Q: What does optB88-vdW give for Ti3Mn3Cr2 [R-3m] (remark: doubtful: it includes the strain energy of another functional's geometry)?
A: The energy of mixing from Ti3Cr5 and Ti3Mn5 in the Im-3m structure is -62.41 meV/atom.